DFT results

Compound  System  Theory  Remark  Result
W(110) whose terrace holds 0.9 Cl atoms per nm²  etch step *W + *Cl → WCl(g) (the W is an adatom, and takes Cl from the terrace), 1.13 nm^2 surface supercell  rev-vdW-DF2//r2SCAN+rVV10  not checked against measurements; the open-shell product is less sure  reaction energy (to the separated products) 7.43 eV; desorption energy of the gaseous product 7.10 eV; desorption energy of the gaseous product (from its lowest adsorbed form found) 7.35 eV
the reaction Co(CH2CHCH2)* → Co(CH2CHCH)* + H* on Co(0001)  -  r2SCAN+rVV10//rev-vdW-DF2  this method puts whole depositions too far uphill  reaction energy (each species adsorbed separately) -0.25 eV
amorphous SiO₂ film surface with an areal OH density of 4.1/nm²  reaction O-H* + RuO4 → O-RuO3(OH)* at a full inhibitor layer of 1,3-dimethylimidazol-2-ylidene (bound by IMe + H* → C5H9N2*; 0.7 per nm²), simulation cell cross-section 1.45 nm²  HSE06-D3(BJ)//r2SCAN+rVV10  not checked against measurements; its electronic state is in doubt; one patch of a glass that a learned potential made; the slab has a lower form  reaction energy (from the separated reactants to the adsorbed products) 0.54 eV
SiClF* dissociation into SiCl* and F* on Si-terminated C54 TiSi₂(111) with 17.6 Si adatoms per nm²  cell cross-section 1.36 nm^2  rev-vdW-DF2  not checked against measurements; the surface itself rearranges; the layer rearranges into a lower form than its reference; an adsorbed state may be short-lived; the layer has a lower arrangement that the search missed; the search may have missed a lower arrangement of the layer  reaction energy (each species adsorbed separately) 0.21 eV
the reaction AlH(CH3)2* + RhCl(CO)2* → AlH(CH3)2Cl* + Rh(CO)2* on Al/Rh-terminated RhAl(110)  -  r2SCAN+rVV10//rev-vdW-DF2  this method puts whole depositions too far uphill; a bond is so stretched that an adsorbate may be little more than its pieces  reaction energy (each species adsorbed separately) -0.85 eV
decomposition of surface-bound cyclo[CH(SiH₃)CHCHCHCH] to surface cyclopentadienyl and surface SiH₃ on CoSi(100) terminated by both Co and Si  -  RPBE//rev-vdW-DF2  not checked against measurements  reaction energy (each species adsorbed separately) -0.24 eV
amorphous TiO₂ film surface with an areal OH density of 4.1/nm²  reaction pyridine → C5H5N(H)* (in which the surface's O-H bond parts, with what it took from the surface in brackets), simulation cell cross-section 1.46 nm²  HSE06-D3(BJ)//r2SCAN+rVV10  not checked against measurements; one patch of a glass that a learned potential made  reaction energy (from the separated reactants to the adsorbed products) -1.61 eV
Al(CH₃)₃Br* + TiBr₃* -> Al(CH₃)₂Br* + Ti(CH₃)Br₃* on γ-TiAl(110) with Al termination  -  RPBE//rev-vdW-DF2  this method puts whole depositions too far uphill; may include the slab's own magnetism  reaction energy (each species adsorbed separately) -0.37 eV
the reaction CH3CNCH3* → CH3CNCH2* + H* on Al-terminated θ-CuAl2(001)  -  optB88-vdW//rev-vdW-DF2  not checked against measurements  reaction energy (each species adsorbed separately) 0.28 eV
the reaction EtCpH* → (EtCp)* + H* on Rh(111)  EtCpH: 1-ethylcyclopentadiene  optB88-vdW//rev-vdW-DF2  not checked against measurements  reaction energy (each species adsorbed separately) -0.53 eV
2×1-reconstructed Si₀.₅Ge₀.₅(100) surface, one F per dimer atom  etch step F2(g) → F (on a further Ge) + F (on the site's own Ge), with none of the surface's bonds parted (the first reaction of F2 near the Ge-Si dimer bond of (*Ge)2(*SiF)GeF), 1.22 nm^2 surface supercell  HSE06-D3(BJ)//r2SCAN+rVV10  not checked against measurements; a structure isn't fully relaxed; its electronic state is in doubt; one random arrangement of the alloy  reaction energy (from the separated reactants to the product) -3.52 eV
otherwise clean silicon(001)-2×1 with one antimony atom bonded to the first atom as its dimer partner  reaction H* + H* → H2(g) (recombinative desorption) at neighbouring atoms of two dimers in one row (Si-H and Si-H), periodic surface cell, 2.36 nm²  r2SCAN+rVV10  not checked against measurements; a bare dimer is flat rather than buckled in some state  reaction energy (to the separated products) 2.14 eV; reaction energy (to the adsorbed products, before desorption) 2.18 eV; desorption energy of the gaseous product -0.04 eV
bare Si(100)-p(2×2) buckled-dimer surface  etch step (*Si)2(*SiBr)SiBr → the surface without it + SiBr2(g) (SiBr2 leaving, with its neighbour's Br; once the site has reacted with 1 Br2), 1.18 nm^2 surface supercell  r2SCAN+rVV10  this method missed its lab check on desorption; for the first to leave a perfect terrace  reaction energy (to the separated products) 5.48 eV; desorption energy of the gaseous product 2.79 eV
reaction Co(tmeda)Cl* + Al(CH3)2Cl2* → Co(tmeda)(CH3)Cl* + Al(CH3)Cl2* on Al/Co-terminated CoAl(110)  tmeda: tetramethylethylenediamine  RPBE//rev-vdW-DF2  this method puts whole depositions too far uphill; a bond is so stretched that an adsorbate may be little more than its pieces; a pose with a barely broken bond is lower  reaction energy (each species adsorbed separately) 0.88 eV
bond scission in CH₂C(C)CH* to give CH₂CC* and CH* on Ru(0001) with a pre-existing CN adlayer of density 3.9 nm⁻²  cell cross-section 1.02 nm^2  rev-vdW-DF2  not checked against measurements; the layer rearranges into a higher form than its reference, and a lower one may exist  reaction energy (each species adsorbed separately) -0.35 eV
the reaction CH3C* → CH2C* + H* on Ir(111)  -  r2SCAN+rVV10//rev-vdW-DF2  not checked against measurements  reaction energy (each species adsorbed separately) 0.08 eV
loss of one H atom from adsorbed SiH₃I to the surface, forming SiH₂I* and H*, on Si-terminated CoSi₂(111)  -  optB88-vdW//rev-vdW-DF2  not checked against measurements  reaction energy (each species adsorbed separately) -0.95 eV
the reaction MoH(Cp)* → MoH* + (Cp)* on Mo(321)  -  rev-vdW-DF2  this method puts whole depositions too far uphill  reaction energy (each species adsorbed separately) -0.14 eV
the reaction Sc(CH3)I2* + H* → ScI2* + CH4* on Al/Sc-terminated Al3Sc(111)  -  rev-vdW-DF2  this method puts whole depositions too far uphill  reaction energy (each species adsorbed separately) 0.15 eV
model native oxide of Mo: a-MoO₃, 4.1 OH nm⁻²  reaction O-H* + SiMe3(NMe2) → O-SiMe3* + HNMe2 (SiMe3(NMe2) = (dimethylamino)trimethylsilane), simulation cell cross-section 1.46 nm²  rev-vdW-DF2//r2SCAN+rVV10  not checked against measurements; one patch of a glass that a learned potential made  reaction energy (from the separated reactants to the separated products) -0.95 eV
MoO(OH)Br₂(ads) → MoO₂Br₂(ads) + H(ads) on Si-terminated tetragonal MoSi₂(112)  -  r2SCAN+rVV10//rev-vdW-DF2  this method puts whole depositions too far uphill; the surface itself rearranges  reaction energy (each species adsorbed separately) -0.01 eV
the reaction cyclo[C(CH2CH3)(SiI3)CHCHCHCH]* → cyclo[C(CH2CH3)(SiI2)CHCHCHCH]* + I* on Si-terminated IrSi(011) (axes b < a < c)  -  r2SCAN+rVV10//rev-vdW-DF2  not checked against measurements  reaction energy (each species adsorbed separately) -2.49 eV
surface dissociation step AlH₂(CH₂CHCH₂)* + * → AlH(CH₂CHCH₂)* + H* on Al/Ni-terminated NiAl(110)  -  RPBE//rev-vdW-DF2  this method puts whole depositions too far uphill  reaction energy (each species adsorbed separately) -0.21 eV
β-Si₃N₄(0001) with surface densities of 6.0 NH₂/nm² and 6.0 NH/nm²  etch step (*N)SiF3 + H2O(g) + H2O(g) → *NH + H2O(g) + SiF3(OH)(g) (H2O breaking the last Si-N back bond, with a second H2O as the proton's relay; once the site has reacted with 2 HF; the site also has a dative bond), 1.50 nm^2 surface supercell  HSE06-D3(BJ)//r2SCAN+rVV10  not checked against measurements; other bonds change too; the by-product is still bonded; the reference surface relaxed to a lower form  reaction energy (from the separated reactants to the adsorbed products, before desorption) -1.53 eV; desorption energy of both gaseous products 1.38 eV